DFT results

## orthorhombic LiOsWO6 (space group Pbcn, #60)
r2SCAN+rVV10 results
theoretical smallest direct band-gap energy E_g,dir: 0.76 eV

## tetragonal NaCu3S2 (space group P-42m, #111)
HSE06 results
atomic volume: 22.2 A^3/atom